First-principles data

[PBEsol] HfNiGeSi (space group Pmn21): V/N = 14.8 Å^3/atom
[PBE] rock-salt TaC, V_Ta× center, 32-atom host supercell, C-rich regime (remark: doubtful: it includes the strain energy of another functional's geometry): formation energy = 2.79 eV